{"compound": "molybdenum (Mo)", "space_group": "Im-3m, #229", "system": "ordered alloy formed by replacing 1 out of every 16 Mo atoms with Fe, Mo15Fe cell in Pm-3m, no net charge, uniaxial-stress tension in [100], other stress components zero", "method": "r2SCAN meta-GGA", "magnetic moment (per 16-atom cell, at 11.2% tensile strain) [μB]": 3.11, "magnetic moment (per 16-atom cell, at 12.5% tensile strain) [μB]": 3.21, "magnetic moment (per 16-atom cell, at 13.8% tensile strain) [μB]": 3.27, "magnetic moment (per 16-atom cell, at 15% tensile strain) [μB]": 3.32}
{"compound": "copper (Cu)", "space_group": "Fm-3m, #225", "system": "ordered alloy formed by replacing 1 out of every 16 Cu atoms with Cr, neutral Cu15Cr cell with Im-3m symmetry, [110] tension, lateral contraction and shears free to relax", "method": "r2SCAN meta-GGA", "magnetic moment (per 16-atom cell, at 8.1% tensile strain) [μB]": 4.18, "magnetic moment (per 16-atom cell, at 8.8% tensile strain) [μB]": 4.18, "magnetic moment (per 16-atom cell, at 10% tensile strain) [μB]": 4.18}